[r2SCAN ΔSCF on r2SCAN+rVV10 geometries] dehydrated amorphous SiO2 with strained, exposed Si sites and 1.4 free OH/nm², C atom (bonded to H and 2 O) of intact adsorbed HCOOH, coverage 0.69 per nm² (remark: its lab check passed, but had no case like this; one small patch, and a learned potential made the glass; the surface is metastable, as it has a lower form; at best metastable, as a reacted form is lower; less sure, as electrons probably drifted into a level that the hole pulls down): BE(C 1s) relative to E_vac of the surface prior to adsorption (single-line experimental calibration) = 296.57 eV